Simulation summary

ordered HgCaAs<sub>0.5</sub>Sb<sub>0.5</sub> in No. 99 was studied in r2SCAN meta-GGA, where its average DOS within approximately ±0.2 eV of the Fermi level equals 0.120 states/eV per atom.
Within DFT (PBEsol), Mg2LaNi9 in R-3m (-0.5% biaxial strain in the (0001) plane) is found to have an average DOS within approximately ±0.4 eV of the Fermi level of 1.015 states/eV per atom, a maximum spin magnetic moment on a single atom of 0.245 μ_B, an E<sub>strain</sub> of 0.670 meV per atom and a mean in-plane normal stress in the tension-positive convention of -1.474 GPa.
AgCuCl<sub>2</sub> in No. 166 was studied in PET-OMat-S (machine-learned potential) (remark: without LO-TO splitting), where its highest optical phonon frequency at Γ equals 198 1/cm.
Within SCAN, LiBiHf2O6 in C2/m (+1.6% biaxial strain in the (001) plane, other dimensions held) is found to have a calculated electronic band gap of 3.51 eV.
Within DFT (PBEsol), Sn<sub>3</sub>STe<sub>2</sub> in No. 139 is found to have a calculated density of 6.198 g cm⁻³, a nearest-neighbor distance averaged over all atoms of 2.952 angstrom, an a-axis length of 4.341 angstrom, a unit cell dimension c of 18.29 angstrom and an average Sn-site bond length (6 nearest neighbors) of 3.069 angstrom.
BiNbC<sub>2</sub> in No. 186 (at 1 GPa) was studied in HSE06+D3(BJ)-ATM, where its calculated electronic band gap equals 0.59 eV.
Within r2SCAN meta-GGA, Ru3Ir5 in Amm2 is found to have a longest center-to-vertex distance in the Ir coordination polyhedron of 2.739 angstrom.
Within r2SCAN meta-GGA, brownmillerite Sr2In2O5 in Ima2 is found to have an electron effective mass m* of 0.32 mₑ.
Within DFT (PBE), ZrSiO<sub>4</sub> (zirconium(IV) silicate) in No. 88 (on the lattice of ZrGeO4) is found to have a calculated electronic band gap of 4.01 eV. When unstrained ZrSiO4 (phase not stated) is measured, the band gap is 6.5 eV.
ordered Ge<sub>0.75</sub>Si<sub>0.25</sub>O<sub>2</sub> in No. 65 (+1% biaxial strain in the (001) plane) was studied in SCAN, where its calculated electronic band gap equals 2.74 eV.
Within r2SCAN meta-GGA, ZrC in P63/mmc is found to have a Fermi-level density of states of 0.152 states/eV per atom, an average band velocity magnitude at E<sub>F</sub> of 6.720 10⁵ m/s, a Hill shear modulus of 134.9 GPa, a Young's modulus (Voigt–Reuss–Hill average) of 337.9 GPa and a ΔE relative to the B1 phase of 199.9 meV per atom. When ZrC (B1, Fm-3m) is measured, the Young's modulus is 400 GPa. When ZrC (Fm-3m) is measured, the shear modulus is 172 GPa (single crystal, 298 K).
Within PBE+U, SrFe<sub>2</sub>Ta<sub>2</sub>O<sub>9</sub> in No. 36 is found to have a magnetic moment per atom of 0.00 Bohr magnetons per atom.
GeSi<sub>2</sub>O<sub>6</sub> in No. 21 (+1.5% biaxial strain in the (001) plane) was studied in rigid-ion Morse (force field), where its volume equals 15.0 Å^3/atom.
Within MACE-MPA-0 (machine-learned potential), RhCo in No. 166 (+3.6% biaxial strain in the (11-20) plane) is found to have an E<sub>strain</sub> of 42.29 meV per atom and a mean in-plane normal stress in the tension-positive convention of 13.68 GPa.
antifluorite dimagnesium plumbide was studied in PET-OMat-S (machine-learned potential), where its Hill shear modulus equals 20.55 GPa, its Young's modulus (Voigt–Reuss–Hill average) equals 50.71 GPa, its elastic stiffness constant C<sub>11</sub> equals 56.86 GPa, its elastic stiffness constant C<sub>12</sub> equals 19.21 GPa, its elastic stiffness constant C<sub>44</sub> equals 21.79 GPa and its Poisson's ratio (Hill) equals 0.234. Experimentally, it has a shear modulus of 28.3 GPa, a Young's modulus of 68.2 GPa, a C11 of 71.7 GPa, a C12 of 22.1 GPa, a C44 of 30.9 GPa and a Poisson's ratio of 0.21.
ordered SnS<sub>1.5</sub>Se<sub>0.5</sub> in No. 8 (+1.5% biaxial strain in the (100) plane) was studied in PBE+D3(BJ) (remark: doubtful), where its one-third of the trace of the high-frequency dielectric tensor equals 9.485 and its orientationally averaged refractive index in the long-wavelength limit equals 3.080.
Within r2SCAN meta-GGA, Ti<sub>2</sub>W<sub>3</sub> in No. 69 is found to have an a-axis length of 3.173 angstrom, a cell parameter along the b axis of 4.511 angstrom, a unit cell dimension c of 22.34 angstrom, a calculated density of 13.45 g cm⁻³, a nearest-neighbor distance averaged over all atoms of 2.727 angstrom and a min. W–1NN distance of 2.708 angstrom.
Within DFT (PBE), hcp elemental ruthenium is found to have an a-axis length of 2.720 angstrom, a unit cell dimension c of 4.295 angstrom, a calculated density of 12.20 g cm⁻³ and a nearest-neighbor distance averaged over all atoms of 2.660 angstrom. Measurements on Ru (P63/mmc) find a = 2.706, c = 4.281 Å (single crystal, 293 K, X-ray diffraction) and a density of 12.2 g/cm³ (at STP).
Within DFT (PBE), In<sub>5</sub>Bi<sub>3</sub> in No. 140 is found to have a volume of 29.6 Å^3/atom.
Within CHGNet 0.3.0 (machine-learned potential), SiWO5 in Pm (remark: without LO-TO splitting) is found to have a highest optical phonon frequency at Γ of 988 1/cm.
RuCoIrPtSi<sub>8</sub> in No. 25 (+1.2% biaxial strain in the (001) plane) was studied in PET-OMat-S (machine-learned potential), where its E<sub>strain</sub> equals 2.309 meV per atom and its mean in-plane normal stress in the tension-positive convention equals 1.934 GPa.
Ca<sub>3</sub>Ag<sub>8</sub> in No. 229 was studied in r2SCAN meta-GGA, where its E<sub>f</sub> equals -0.21 eV per atom.
Within rigid-ion Morse (force field), ordered BaZr<sub>0.5</sub>Ti<sub>0.5</sub>O<sub>3</sub> in No. 225 (+1.5% uniaxial strain along [110], other dimensions held) is found to have an E<sub>strain</sub> of 2.771 meV per atom and an applied uniaxial stress (σ > 0 for tension) of 4.248 GPa.
Al3GaSb4 in P-43m (+1% biaxial strain in the (001) plane) was studied in PET-OMAD-S (machine-learned potential), where its volume equals 29.3 Å^3/atom.